{"compound": "adsorbed H atom on MnP-structured RhSi(011) (setting b < a < c) with Si termination and a precoverage of 10.1 F per nm²", "system": "surface cell area 1.58 nm²", "method": "rev-vdW-DF2", "remark": "the surface itself rearranges; the layer rearranges into a lower form than its reference; the layer has a lower arrangement that the search missed; may include a further rebuilding of the surface", "shortest bond from adsorbate H to surface Rh [Å]": 1.73}